First-principles data

## ScTe (P63/mmc), Se substituting for Te (site 2 of 2), 1 in 16
PBEsol results
ΔE_sub: -0.64 eV